DFT results

orthorhombic TaReMoP$_{3}$ [Amm2]
functional: optB88-vdW
volume: 15.1 Å³/atom

γ-Nb$_{4}$N$_{3}$ [I4/mmm]
functional: DFT-LDA
lattice constant a: 4.321 Å
lattice constant c: 8.510 Å
density: 8.645 g/cm³
mean distance to the nearest neighbour: 2.135 Å
shortest distance from N to its first shell of neighbours: 2.128 Å
longest distance from N to its first shell of neighbours: 2.161 Å
experiment: a = 4.386, c = 8.683 Å (γ); NbN0.75 (alloy, tetragonal, I4/mmm): density 8.32 g/cm³ (300 K, 42.9 at.% N)

tetragonal IrCuAl$_{2}$ [P4/mmm]
functional: GGA-PBE
density of states within about 0.2 eV of the Fermi level: 0.276 states/eV per atom
mean Fermi velocity: 7.059 10⁵ m/s
shear modulus (Hill average): 73.21 GPa
Young's modulus (Hill average): 191.1 GPa
elastic constant C11: 236.6 GPa
elastic constant C12: 123.1 GPa

YScIn2N4 [R-3m]
functional: GGA-PBEsol
formation energy: -0.90 eV/atom

trigonal BaAlSiH [P3m1], (0001) biaxial strain, ε = -0.8%
functional: GGA-PBEsol
energy relative to the unstrained cell: 1.210 meV/atom
mean in-plane stress, positive in tension: -1.207 GPa

hexagonal LaAg$_{3}$Si$_{2}$ [P6/mmm]
functional: DFT-LDA
remark: doubtful: it includes the strain energy of another functional's geometry
formation energy: -0.17 eV/atom

monoclinic Ru$_{4}$Ir [Cm], ε_[010] = -3%, uniaxial
functional: GGA-PBEsol
lattice constant a: 9.794 Å
lattice constant b: 2.619 Å
lattice constant c: 10.36 Å
density: 14.95 g/cm³
mean distance to the nearest neighbour: 2.618 Å
shortest distance from Ir to its first shell of neighbours: 2.619 Å

RuRhCo2Al4 [Pmm2]
functional: MACE-MPA-0 (machine-learned potential)
volume: 12.6 Å³/atom

monoclinic ordered Ta$_{0.25}$Nb$_{0.75}$S$_{2}$ [P2/m], (001) biaxial strain, ε = +1.5%
functional: GGA-PBEsol
volume: 19.2 Å³/atom

cubic Ag2O [Pn-3m]
functional: GGA-PBE
remark: doubtful
shear modulus (Hill average): 1.05 GPa
Young's modulus (Hill average): 3.14 GPa
elastic constant C11: 73.41 GPa
elastic constant C12: 71.78 GPa
elastic constant C44: 1.25 GPa
Poisson's ratio (Hill average): 0.493

InGaPSb [Pmm2], +1% biaxial strain in the (001) plane
functional: DFT-LDA
volume: 26.5 Å³/atom

hexagonal close-packed Nb
functional: ADP (force field)
remark: doubtful: it relaxed to a cell whose proportions differ from the given one's by over 8%
lowest optical phonon at the zone centre (negative if imaginary): 16.39 cm⁻¹

TlNaI2 [P4/mmm]
functional: GGA-PBEsol
formation energy: -1.01 eV/atom

rhombohedral Rb$_{2}$O$_{6}$IBr [R3m], (10$\bar{1}$0) biaxial strain, ε = +0.5%
functional: PET-OMat-S+D3(BJ) (machine-learned potential)
volume: 18.7 Å³/atom

wurtzite SnC
functional: PET-MAD-S 1.6 (machine-learned potential)
formation energy: 0.73 eV/atom

CdF$_{2}$, isolated sheet, strained +1% along both in-plane axes
functional: HSE
ionization potential: 10.23 eV